Simulation summary

crystal	symmetry	case	functional	surface energy γ [J/m2]	experimental value
molybdenum (Mo)	Im-3m	(110) facet, outermost layer Mo, subsurface Mo	r²SCAN	3.04	Mo (Im-3m): mean surface energy 1.96 J/m² (at melting point)